| Formula | Case | Method | Remark | Result |
|---|---|---|---|---|
| HCOOH* dissociating to HCOO* + H* on Ru(0001) at 3.1 Me-amd/nm² | 1.59 nm² cell, Me-amd: N,N'-dimethylacetamidinate | harmonic transition-state theory on rev-vdW-DF2 | this method missed its lab check on clean surfaces' barriers; any barrier to entering the layer is left out | log10 of the reaction probability per collision from the gas (300 °C, if the layer doesn't block it) -0.2 |
| reaction Rh(C2H4)2(acac)* → Rh(C2H4)2* + acac* on Rh(111) precovered with 5.1 C2H5 per nm² | 1.57 nm² cell, acac: acetylacetonate | harmonic transition-state theory on RPBE//rev-vdW-DF2 | DFT didn't follow the whole path; may be too fast, as any rise to the separated fragments isn't counted | log10 of the reaction probability per collision from the gas (300 °C, if the layer doesn't block it) -43.4 |
| dissociation of adsorbed Si<sub>2</sub>H<sub>6</sub> into 2 adsorbed SiH<sub>3</sub> on Mo(110) at a Cp precoverage of 2.3 nm⁻² | 1.75 nm² cell | harmonic transition-state theory on rev-vdW-DF2 | this method missed its lab check on clean surfaces' barriers; the path may rise further; any barrier to entering the layer is left out; only an estimate, as no saddle converged | log10 of the reaction probability per collision from the gas (300 °C, if the layer doesn't block it) -0.2 |
| SiHCl<sub>3</sub>(ads) → SiCl<sub>3</sub>(ads) + H(ads) on TiSi<sub>2</sub>(111) (C54 phase, Si termination, Cl precoverage 10.3 nm⁻²) | 1.36 nm² cell | harmonic transition-state theory on optB88-vdW//rev-vdW-DF2 | the same calculation in rev-vdW-DF2 missed its lab check on clean surfaces' barriers; the layer has a lower arrangement that the search missed; the barrier may be too high, as the path starts above the reactants' lowest state; the surface itself rearranges; counts from the reactant's rearranged layer; the top may be too high, as its layer is in a higher form than the reactant's; may include a further rebuilding of the surface; a lower path, on which other bonds change too, may exist; may be too fast, as any rise to the separated fragments isn't counted | log10 of the reaction probability per collision from the gas (300 °C, if the layer doesn't block it) -12.3 |
| Ni(CH<sub>2</sub>CHCH<sub>2</sub>)<sub>2</sub>* dissociation to Ni(CH<sub>2</sub>CHCH<sub>2</sub>)(CH<sub>2</sub>CCH<sub>2</sub>)* + H* on the (100) face of Ni-terminated δ-Ni<sub>2</sub>Si, axes chosen so that b < a < c, carrying 4.8 I per nm² | 1.05 nm² cell | harmonic transition-state theory on RPBE//rev-vdW-DF2 | the barrier may be too high, as the path starts above the reactants' lowest state; the layer rearranges into a higher form than its reference, and a lower one may exist; may be too fast, as any rise to the separated fragments isn't counted | log10 of the reaction probability per collision from the gas (300 °C, if the layer doesn't block it) -33.6 |
| transfer of a N(CH<sub>3</sub>)<sub>2</sub> ligand from adsorbed Al(N(CH<sub>3</sub>)<sub>2</sub>)2(Cp) to the Al-terminated NiAl(100) surface, leaving Al(N(CH<sub>3</sub>)<sub>2</sub>)(Cp)* | - | harmonic transition-state theory on optB88-vdW//rev-vdW-DF2 | the same calculation in rev-vdW-DF2 missed its lab check on barriers | log10 of the reaction probability per collision from the gas (300 °C) 0.0 |
| the reaction Al(CH3)2Cl* → Al(CH3)2* + Cl* on Al-terminated θ-CuAl2(001) precovered with 2.2 Me-amd per nm² | 1.83 nm² cell, Me-amd: N,N'-dimethylacetamidinate | harmonic transition-state theory on rev-vdW-DF2 | this method missed its lab check on clean surfaces' barriers; the layer has a lower arrangement that the search missed; counts from the reactant's rearranged layer; the top may be too high, as its layer is in a higher form than the reactant's; may be too fast, as any rise to the separated fragments isn't counted | log10 of the reaction probability per collision from the gas (300 °C, if the layer doesn't block it) 0.0 |
| the reaction Ir(CH2CHCH2)3* → Ir(CH2CHCH2)2(CH2CCH2)* + H* on Ir(111) precovered with 5.6 NH per nm² | 1.61 nm² cell | harmonic transition-state theory on rev-vdW-DF2 | this method missed its lab check on clean surfaces' barriers; the layer has a lower arrangement that the search missed; the search may have missed a lower arrangement of the layer; any barrier to entering the layer is left out; may be too fast, as any rise to the separated fragments isn't counted | log10 of the reaction probability per collision from the gas (300 °C, if the layer doesn't block it) -5.3 |